Crystal; Space group; System; Method; Ionisation energy [eV]
LiTlCl4; C2/m; sheet, 3 layers; optB86b-vdW; 8.16